DFT results

| crystal | symmetry | theory | plasma frequency [eV] | rms Fermi velocity [×10⁵ m/s] | resistivity times mean free path [×10⁻¹⁶ Ω m²] | lowest plasma frequency [eV] | highest plasma frequency [eV] | resistivity times mean free path along best axis [×10⁻¹⁶ Ω m²] |
|---|---|---|---|---|---|---|---|---|
| La2Ni5Cu5 | #47 | DFT-r2SCAN | 3.68 | 4.54 | 17.1 | 3.43 | 3.95 | 15.4 |